compound, space group, case, method, remark, workfunction [eV]
CaPd2Sn, Pna21, "(100) facet, slab thickness = 7.5 Å", DFT-HSE06, -, 3.41
ordered GaTe0.5S0.5, -, "point defect Ge_Ga (next to 1 Ga, 1 S and 2 Te) in a sheet, site fraction 1/16", DFT-PBEsol, doubtful, 3.99
Ta2Mo3S5Se5, Cm, "ultrathin sheet, layer count 1", HISS, doubtful, 5.87
YCo2BGe, I4mm, "(100) facet, slab thickness = 3.7 Å", vdW-DF3-opt1, -, 4.10
Hf2O, Pnnm, "(010) facet, slab thickness = 8.5 Å", TM, -, 4.03
TiIr4Al5, P4/mmm, "(110) facet, slab thickness = 8.3 Å", DFT-r2SCAN, -, 4.88
HfNiP, P63/mmc, "(11-20) surface, 7.4 Å film", DFT-PBEsol, -, 4.17
Ti2Si, I4/mcm, "(100) facet, slab thickness = 12.2 Å", DFT-HSE06, -, 2.79
CaPdMnGe2, I-4m2, "(100) facet, slab thickness = 4.1 Å", DFT-r2SCAN, -, 3.52
Pd8AuIn2, Immm, "(010) facet, slab thickness = 10.6 Å", MGGAC, -, 4.91
RuCoNi2, P-6m2, "(11-20) facet, slab thickness = 5.1 Å", DFT-HSE06, "doubtful: the run may have ended in a false, metastable or unconverged electronic or spin state", 4.21
Zn3Al, R-3m, "(11-20) facet, slab thickness = 8.4 Å", TM, -, 4.31